{"formula": "zirconium copper silicide (ZrCuSi)", "sg": "Pnma", "xc": "r²SCAN", "rms vibrational amplitude of Zr in the a direction at 298 K [Å]": 0.058, "rms displacement of Zr along the b axis at 298 K [Å]": 0.064, "square root of the c-axis mean-square displacement (MSD) of Zr at 298 K [Å]": 0.063, "rms vibrational amplitude of Cu in the a direction at 298 K [Å]": 0.088, "rms displacement of Cu along the b axis at 298 K [Å]": 0.071, "square root of the c-axis mean-square displacement (MSD) of Cu at 298 K [Å]": 0.071}
{"formula": "WGd3O6Cl3", "sg": "P63/m", "xc": "r²SCAN", "square root of the c-axis mean-square displacement (MSD) of Cl at 298 K [Å]": 0.089, "rms displacement of Cl perpendicular to c at 298 K [Å]": 0.091}
{"formula": "copper indium gallium oxide (Cu2InGaO4)", "sg": "P-3m1", "xc": "r²SCAN", "square root of the c-axis mean-square displacement (MSD) of Cu at 298 K [Å]": 0.064, "rms displacement of Cu perpendicular to c at 298 K [Å]": 0.128, "square root of the c-axis mean-square displacement (MSD) of In at 298 K [Å]": 0.090, "rms displacement of In perpendicular to c at 298 K [Å]": 0.063, "square root of the c-axis mean-square displacement (MSD) of Ga at 298 K [Å]": 0.077, "rms displacement of Ga perpendicular to c at 298 K [Å]": 0.070}
{"formula": "Na2LiAlF6", "sg": "P21/c", "xc": "r²SCAN", "rms vibrational amplitude of Al in the a direction at 298 K [Å]": 0.080, "rms displacement of Al along the b axis at 298 K [Å]": 0.079, "square root of the c-axis mean-square displacement (MSD) of Al at 298 K [Å]": 0.079, "rms vibrational amplitude of F in the a direction at 298 K [Å]": 0.107, "rms displacement of F along the b axis at 298 K [Å]": 0.107, "square root of the c-axis mean-square displacement (MSD) of F at 298 K [Å]": 0.107}
{"formula": "strontium platinum iridium oxide (SrPtIrO6)", "sg": "P312", "xc": "r²SCAN", "square root of the c-axis mean-square displacement (MSD) of O at 298 K [Å]": 0.106, "rms displacement of O perpendicular to c at 298 K [Å]": 0.088}
{"formula": "copper zinc manganese selenide (CuZn2MnSe4)", "sg": "I-42m", "xc": "r²SCAN", "square root of the c-axis mean-square displacement (MSD) of Se at 298 K [Å]": 0.109, "rms displacement of Se perpendicular to c at 298 K [Å]": 0.109}
{"formula": "CsNa2Be6B5O15", "sg": "C2", "xc": "r²SCAN", "rms vibrational amplitude of Cs in the a direction at 298 K [Å]": 0.135, "rms displacement of Cs along the b axis at 298 K [Å]": 0.151, "square root of the c-axis mean-square displacement (MSD) of Cs at 298 K [Å]": 0.217, "rms vibrational amplitude of Na in the a direction at 298 K [Å]": 0.125, "rms displacement of Na along the b axis at 298 K [Å]": 0.126, "square root of the c-axis mean-square displacement (MSD) of Na at 298 K [Å]": 0.114}
{"formula": "CdMgGe2As4", "sg": "I-4", "xc": "r2SCAN+rVV10", "square root of the c-axis mean-square displacement (MSD) of As at 298 K [Å]": 0.106, "rms displacement of As perpendicular to c at 298 K [Å]": 0.100}
{"formula": "barium yttrium sulfide (BaY2S4)", "sg": "Pnma", "xc": "r2SCAN+rVV10", "rms vibrational amplitude of S in the a direction at 298 K [Å]": 0.093, "rms displacement of S along the b axis at 298 K [Å]": 0.087, "square root of the c-axis mean-square displacement (MSD) of S at 298 K [Å]": 0.092}
{"formula": "WMoS4", "sg": "P-6m2", "xc": "r2SCAN+rVV10", "square root of the c-axis mean-square displacement (MSD) of W at 298 K [Å]": 0.074, "rms displacement of W perpendicular to c at 298 K [Å]": 0.055, "square root of the c-axis mean-square displacement (MSD) of Mo at 298 K [Å]": 0.076, "rms displacement of Mo perpendicular to c at 298 K [Å]": 0.057, "square root of the c-axis mean-square displacement (MSD) of S at 298 K [Å]": 0.079, "rms displacement of S perpendicular to c at 298 K [Å]": 0.071}
{"formula": "Ruddlesden-Popper Sr2TiO4", "sg": "I4/mmm", "xc": "r²SCAN", "square root of the c-axis mean-square displacement (MSD) of Sr at 298 K [Å]": 0.066, "rms displacement of Sr perpendicular to c at 298 K [Å]": 0.085, "square root of the c-axis mean-square displacement (MSD) of Ti at 298 K [Å]": 0.072, "rms displacement of Ti perpendicular to c at 298 K [Å]": 0.058, "square root of the c-axis mean-square displacement (MSD) of O at 298 K [Å]": 0.081, "rms displacement of O perpendicular to c at 298 K [Å]": 0.089}
{"formula": "vanadyl selenite (VO(SeO3))", "sg": "P21/c", "xc": "r2SCAN+U", "rms vibrational amplitude of V in the a direction at 298 K [Å]": 0.099, "rms displacement of V along the b axis at 298 K [Å]": 0.069, "square root of the c-axis mean-square displacement (MSD) of V at 298 K [Å]": 0.069, "rms vibrational amplitude of Se in the a direction at 298 K [Å]": 0.089, "rms displacement of Se along the b axis at 298 K [Å]": 0.077, "square root of the c-axis mean-square displacement (MSD) of Se at 298 K [Å]": 0.078}
{"formula": "TaCaSbO6", "sg": "P-31c", "xc": "r²SCAN", "square root of the c-axis mean-square displacement (MSD) of O at 298 K [Å]": 0.089, "rms displacement of O perpendicular to c at 298 K [Å]": 0.084}
{"formula": "palladium aluminum chromium sulfide (PdAlCr4S8)", "sg": "I-4m2", "xc": "r²SCAN", "square root of the c-axis mean-square displacement (MSD) of Pd at 298 K [Å]": 0.127, "rms displacement of Pd perpendicular to c at 298 K [Å]": 0.080, "square root of the c-axis mean-square displacement (MSD) of Al at 298 K [Å]": 0.081, "rms displacement of Al perpendicular to c at 298 K [Å]": 0.079, "square root of the c-axis mean-square displacement (MSD) of Cr at 298 K [Å]": 0.079, "rms displacement of Cr perpendicular to c at 298 K [Å]": 0.077}
{"formula": "NaTi2(PO4)3", "sg": "R-3c", "xc": "r²SCAN", "square root of the c-axis mean-square displacement (MSD) of O at 298 K [Å]": 0.104, "rms displacement of O perpendicular to c at 298 K [Å]": 0.106}
{"formula": "modified spinel zinc orthosilicate", "xc": "r²SCAN", "rms vibrational amplitude of O in the a direction at 298 K [Å]": 0.072, "rms displacement of O along the b axis at 298 K [Å]": 0.071, "square root of the c-axis mean-square displacement (MSD) of O at 298 K [Å]": 0.074}